Computed values

[harmonic transition-state theory on RPBE//rev-vdW-DF2] CH3C* dissociation to CH2C* + H* on the Ti5Si3(0001) surface exposing both Si and Ti (remark: the program warned about an electronic state; its magnetic state may differ from rev-vdW-DF2's; the barrier may be too low, as DFT didn't follow the whole path): log10 of the forward rate constant in s⁻¹ (200 °C) = 5.3, log10 of the forward rate constant in s⁻¹ (300 °C) = 6.7, log10 of the forward rate constant in s⁻¹ (400 °C) = 7.6
[harmonic transition-state theory on optB88-vdW//rev-vdW-DF2] the reaction CHNH2* → NH2* + CH* on Ru(10-15) (remark: the same calculation in rev-vdW-DF2 missed its lab check on barriers): log10 of the forward rate constant in s⁻¹ (200 °C) = 4.2, log10 of the forward rate constant in s⁻¹ (300 °C) = 5.9, log10 of the forward rate constant in s⁻¹ (400 °C) = 7.0, log10 of the backward rate constant in s⁻¹ (300 °C, per site at unit coverages) = -5.2
[harmonic transition-state theory on rev-vdW-DF2] MoSi2(110) surface step SiCl2F(a) → SiCl2(a) + F(a) (tetragonal phase, Mo/Si-terminated) (remark: this method missed its lab check on barriers; no saddle was found on the path): log10 of the forward rate constant in s⁻¹ (200 °C) = 5.5, log10 of the forward rate constant in s⁻¹ (300 °C) = 7.0, log10 of the forward rate constant in s⁻¹ (400 °C) = 8.1, log10 of the backward rate constant in s⁻¹ (300 °C, per site at unit coverages) = 12.5
[harmonic transition-state theory on r2SCAN+rVV10//rev-vdW-DF2] reaction HMe-amd* → Me-amd* + H* on Cu(111), HMe-amd: N,N'-dimethylacetamidine, Me-amd: N,N'-dimethylacetamidinate (remark: the same calculation in rev-vdW-DF2 missed its lab check on barriers): log10 of the forward rate constant in s⁻¹ (200 °C) = 6.6, log10 of the forward rate constant in s⁻¹ (300 °C) = 7.7, log10 of the forward rate constant in s⁻¹ (400 °C) = 8.4, log10 of the backward rate constant in s⁻¹ (300 °C, per site at unit coverages) = 5.3, log10 of the reaction probability per collision from the gas (300 °C) = -0.1
[harmonic transition-state theory on rev-vdW-DF2] the reaction cyclo[C(CHC)CCHCHCH]* → CCHCHCHCCHC* on Rh(211) (remark: this method missed its lab check on barriers): log10 of the forward rate constant in s⁻¹ (200 °C) = 3.7, log10 of the forward rate constant in s⁻¹ (300 °C) = 5.4, log10 of the forward rate constant in s⁻¹ (400 °C) = 6.6, log10 of the backward rate constant in s⁻¹ (300 °C) = 3.2
[harmonic transition-state theory on optB88-vdW//rev-vdW-DF2] the reaction Ti(CH3CH(CH3)O)4* → Ti(CH3CH(CH3)O)3* + CH3CH(CH3)O* on N/Ti-terminated TiN(100) (remark: the same calculation in rev-vdW-DF2 missed its lab check on barriers): log10 of the forward rate constant in s⁻¹ (200 °C) = -3.1, log10 of the forward rate constant in s⁻¹ (300 °C) = -0.1, log10 of the forward rate constant in s⁻¹ (400 °C) = 1.9, log10 of the backward rate constant in s⁻¹ (300 °C, per site at unit coverages) = 8.7, log10 of the reaction probability per collision from the gas (300 °C) = 0.0
[harmonic transition-state theory on optB88-vdW//rev-vdW-DF2] decomposition of adsorbed SiHN(C(CH3)(NCH3))(CH3) to adsorbed N,N'-dimethylacetamidinate and adsorbed SiH over the Ni/Si-terminated (111) surface of NiSi, Me-amd: N,N'-dimethylacetamidinate (remark: the same calculation in rev-vdW-DF2 missed its lab check on barriers; the surface itself rearranges; the saddle has no imaginary mode on a rigid slab): log10 of the forward rate constant in s⁻¹ (200 °C) = 10.8, log10 of the forward rate constant in s⁻¹ (300 °C) = 11.4, log10 of the forward rate constant in s⁻¹ (400 °C) = 11.8
[harmonic transition-state theory on optB88-vdW//rev-vdW-DF2] the reaction Ta(N(CH3)2)2(NH)* → Ta(HN(CH3)2)(N(CH3)2)N* on N-terminated ε-TaN(10-11) (remark: the same calculation in rev-vdW-DF2 missed its lab check on barriers): log10 of the forward rate constant in s⁻¹ (200 °C) = -3.7, log10 of the forward rate constant in s⁻¹ (300 °C) = -0.7, log10 of the forward rate constant in s⁻¹ (400 °C) = 1.3, log10 of the backward rate constant in s⁻¹ (300 °C) = 5.0
[harmonic transition-state theory on RPBE//rev-vdW-DF2] reaction Ir(EtCp)(cod)* + O* → Ir(cyclo[CCH2CH2CHCHCH2CH2CH])(EtCp)* + OH* on Ir(111), cod: 1,5-cyclooctadiene (remark: a lower path, on which other bonds change too, may exist): log10 of the forward rate constant in s⁻¹ (200 °C, per site at unit coverages) = -1.7, log10 of the forward rate constant in s⁻¹ (300 °C, per site at unit coverages) = 0.9, log10 of the forward rate constant in s⁻¹ (400 °C, per site at unit coverages) = 2.7, log10 of the backward rate constant in s⁻¹ (300 °C, per site at unit coverages) = -4.2
[harmonic transition-state theory on RPBE//rev-vdW-DF2] step in which adsorbed MoF6 and adsorbed Zn react to give adsorbed MoF5 and adsorbed ZnF on Mo(110) (remark: an adsorbed state has a lower form, perhaps behind a barrier; only an estimate, as no saddle converged; further bonds break past the saddle): log10 of the forward rate constant in s⁻¹ (200 °C, per site at unit coverages) = 10.4, log10 of the forward rate constant in s⁻¹ (300 °C, per site at unit coverages) = 11.0, log10 of the forward rate constant in s⁻¹ (400 °C, per site at unit coverages) = 11.5
[harmonic transition-state theory on r2SCAN+rVV10//rev-vdW-DF2] *AlBrI3 → *AlBrI2 + *I on Al3Ta(110) (Al-terminated) (remark: the same calculation in rev-vdW-DF2 missed its lab check on barriers; a bond is so stretched that an adsorbate may be little more than its pieces; an earlier saddle may be higher): log10 of the forward rate constant in s⁻¹ (200 °C) = 11.4, log10 of the forward rate constant in s⁻¹ (300 °C) = 11.5, log10 of the forward rate constant in s⁻¹ (400 °C) = 11.6
[harmonic transition-state theory on r2SCAN+rVV10//rev-vdW-DF2] SiCl3N(CH3)2* → N(CH3)2* + SiCl3* reaction on nickel-terminated δ-Ni2Si(100) (axes b < a < c) (remark: the same calculation in rev-vdW-DF2 missed its lab check on barriers; DFT didn't follow the whole path): log10 of the forward rate constant in s⁻¹ (200 °C) = 2.9, log10 of the forward rate constant in s⁻¹ (300 °C) = 4.6, log10 of the forward rate constant in s⁻¹ (400 °C) = 5.8, log10 of the backward rate constant in s⁻¹ (300 °C, per site at unit coverages) = 0.2, log10 of the reaction probability per collision from the gas (300 °C) = -0.2
[harmonic transition-state theory on RPBE//rev-vdW-DF2] reaction CuI* → Cu* + I* on Al-terminated θ-CuAl2(001) precovered with 10.9 Al per nm², A = 1.46 nm² (remark: an adsorbed state may be short-lived; it may split as it lands; the saddle has no imaginary mode on a rigid slab): log10 of the forward rate constant in s⁻¹ (200 °C) = 9.3, log10 of the forward rate constant in s⁻¹ (300 °C) = 9.8, log10 of the forward rate constant in s⁻¹ (400 °C) = 10.2
[harmonic transition-state theory on optB88-vdW//rev-vdW-DF2] AlHCl2* → AlHCl* + Cl* on W(110) (remark: the same calculation in rev-vdW-DF2 missed its lab check on barriers): log10 of the forward rate constant in s⁻¹ (200 °C) = 12.3, log10 of the forward rate constant in s⁻¹ (300 °C) = 12.4, log10 of the forward rate constant in s⁻¹ (400 °C) = 12.4, log10 of the backward rate constant in s⁻¹ (300 °C, per site at unit coverages) = 9.6, log10 of the reaction probability per collision from the gas (300 °C) = 0.0
[harmonic transition-state theory on rev-vdW-DF2] *SiBrCH3 → *SiCH3 + *Br on Mo3Si(110) (Si-terminated) (remark: this method missed its lab check on barriers): log10 of the forward rate constant in s⁻¹ (200 °C) = 11.1, log10 of the forward rate constant in s⁻¹ (300 °C) = 11.4, log10 of the forward rate constant in s⁻¹ (400 °C) = 11.7, log10 of the backward rate constant in s⁻¹ (300 °C, per site at unit coverages) = 10.1
[harmonic transition-state theory on optB88-vdW//rev-vdW-DF2] RhI3* dissociation to RhI2* + I* on the RhAl(110) surface exposing both Al and Rh (remark: the same calculation in rev-vdW-DF2 missed its lab check on barriers): log10 of the forward rate constant in s⁻¹ (200 °C) = 11.6, log10 of the forward rate constant in s⁻¹ (300 °C) = 11.8, log10 of the forward rate constant in s⁻¹ (400 °C) = 11.8, log10 of the backward rate constant in s⁻¹ (300 °C, per site at unit coverages) = 9.8, log10 of the reaction probability per collision from the gas (300 °C) = 0.0